DFT results

Formula & Symmetry & Theory & Remark & net magnetic moment μ [μB/atom] \\
\hline
Pb$_2$InSbO$_6$ & R3, no. 146 & DFT-r2SCAN & - & 0.00 \\
AgTiO(AsO$_4$) & Pna2$_1$, no. 33 & DFT-r2SCAN & - & 0.00 \\
BaNiRuP$_2$ & I-4m2, no. 119 & DFT-r2SCAN & the magnetic order is undecided & 0.11 \\
ScAlB$_4$ & Pbam, no. 55 & DFT-r2SCAN & - & 0.00 \\
TlBiS$_2$ & P6$_3$/mmc, no. 194 & r²SCAN+rVV10 & - & 0.00 \\
Y$_3$Pd$_8$Sb$_4$ & Fm-3m, no. 225 & DFT-r2SCAN & - & 0.00 \\
(HF)(ClF) & Cmc21 & r²SCAN+D4 & - & 0.00 \\
CsSnI$_3$ & P4/mbm, no. 127 & r²SCAN+rVV10 & - & 0.00 \\
Tl$_3$LaCu$_2$S$_4$ & C2/m, no. 12 & r²SCAN+rVV10 & - & 0.00 \\
TlSnCl3 & R3c & DFT-r2SCAN & - & 0.00 \\
YbNiAl$_4$ & Cmcm, no. 63 & DFT-r2SCAN & - & 0.00 \\
Ra2ZnF6 & Fm-3m & DFT-r2SCAN & - & 0.00 \\